formula & system & method & result \\
\hline
c-boron nitride & oxygen–carbon defect pair (ON–CN), charge +1, spin 1/2, about C1 symmetry, nucleus: N with 4 B at 1.54 to 1.59 Å, 2.6 Å from the atom with the most spin & PBEsol on HSE06 geometries & isotropic part of the nitrogen-14 hyperfine tensor 2.89 MHz; nitrogen-14 anisotropic hyperfine parameter (A∥ − a)/2 2.98 MHz; quadrupolar coupling constant C$_Q$ for nitrogen-14 0.42 MHz; N↑ − N↓ in the atom's Voronoi cell 0.046 electrons \\
β-silicon nitride & vacancy–hafnium defect pair (VN–HfSi), charge -2, spin 1/2, on the N site with 3 Si at a mean 1.74 Å, about Cs symmetry, nucleus: N with 3 Si at 1.71 to 1.82 Å, 3.84 Å from the atom with the most spin, mean of 2 alike & DD-PBE0 on HSE06 geometries & isotropic part of the nitrogen-14 hyperfine tensor 9.77 MHz; nitrogen-14 anisotropic hyperfine parameter (A∥ − a)/2 0.79 MHz; quadrupolar coupling constant C$_Q$ for nitrogen-14 -2.34 MHz; N↑ − N↓ in the atom's Voronoi cell 0.023 electrons \\
aluminum nitride & zirconium–sulfur defect pair (ZrAl–SN), charge 0, spin 1, about C3v symmetry, nucleus: N with 4 Al at 1.92 to 1.96 Å and 1 Zr at 2.46 Å, 2.46 Å from the atom with the most spin & HSE06 & isotropic part of the nitrogen-14 hyperfine tensor -1.30 MHz; nitrogen-14 anisotropic hyperfine parameter (A∥ − a)/2 -0.69 MHz; quadrupolar coupling constant C$_Q$ for nitrogen-14 0.41 MHz; asymmetry parameter of the electric-field-gradient (EFG) tensor 0.00; N↑ − N↓ in the atom's Voronoi cell 0.068 electrons; atomic s spin population ρ$_s$ (PAW sphere) -0.001 electrons \\
gallium nitride & indium–cadmium defect pair (InGa–CdGa), charge +1, spin 1, about C1 symmetry, nucleus: N with 3 Ga at 1.94 to 1.96 Å and 1 Cd at 2.19 Å, with the most spin & HSE06 & isotropic part of the nitrogen-14 hyperfine tensor 7.87 MHz; nitrogen-14 anisotropic hyperfine parameter (A∥ − a)/2 10.1 MHz; quadrupolar coupling constant C$_Q$ for nitrogen-14 2.70 MHz; asymmetry parameter of the electric-field-gradient (EFG) tensor 0.14; N↑ − N↓ in the atom's Voronoi cell 0.440 electrons; atomic s spin population ρ$_s$ (PAW sphere) 0.012 electrons \\